Computed values

SnHfSr<sub>2</sub>O<sub>6</sub> (P4/mmm)
functional: DFT (PBEsol)
ρ: 6.936 g cm⁻³
mean nearest-neighbor separation: 2.201 Å
length of lattice vector a: 4.093 Å
cell length c: 8.125 Å
⟨d<sub>NN</sub>⟩ (Sr site, 12-fold coordination): 2.887 Å